First-principles data

DFT (PBEsol) run on In4B2As5P (P1) finished: formation energy referenced to the Imm2 phases of In2BAs3 and In2BP3 = -5.241 meV per atom